## Hf2TaS2Se4 [P3m1], Se_S^0 (next to 3 Ta), 36-atom supercell, referenced to the pure elements
rVV10 results
defect formation energy: 0.5 eV

## Co2Pt2Ni3 [R-3m]
r2SCAN+rVV10 results
net moment: 1.0 μB/atom

## Ag5Cu [Cm], (010) surface, 7.1 Å film
hybrid DFT (HSE06) results
remark: doubtful: it includes the strain energy of another functional's geometry
surface energy: 0.9 J/m2

## Ca2MoN3 [P-1]
hybrid DFT (HSE06) results
calculated widest gap near the Fermi level: 1.862 eV
calculated gap between filled and empty levels: 1.862 eV

## Ti6GeSi2 [P31m], Vac_Ti^0 (4-fold site), 54-atom supercell
DFT (PBEsol) results
density of states within about 0.4 eV of the Fermi level: 0.780 states/eV per atom

## La3GeN [C2/m], Vac_La^0 (14-fold site), 30-atom supercell
DFT (PBEsol) results
density of states within about 0.4 eV of the Fermi level: 0.653 states/eV per atom

## SrMgLaIn [F-43m]
DFT (PBEsol) results
volume: 31 Å³/atom

## Pd3Au8 [C2/m], Cd_Au (site 3 of 4), substitution level 1/24
hybrid DFT (HSE06) results
substitution energy: -0.9 eV